Calculated properties

crystal	space group	system	theory	remark	result
Ba2Ge2AsP3	C2	uniaxially strained by -0.8% along [001]	M11	-	theoretical band gap 4.67 eV
NiCo2	Fd-3m	-	BEEF-vdW	-	bulk modulus 172 GPa
cupric molybdate (CuMoO4)	Cmcm	uniaxially strained by +1.6% along [100]	r2SCAN	-	largest spin moment on one atom 0.689 μB; energy relative to the unstrained cell 1.743 meV/atom; uniaxial stress, positive in tension 2.830 GPa
Pb7Bi2	P-31m	(0001) in-plane biaxial strain of -0.8%	MVS	doubtful: the k-mesh, or the interpolation on it, may be too coarse	density of states within about 0.2 eV of the Fermi level 0.613 states/eV per atom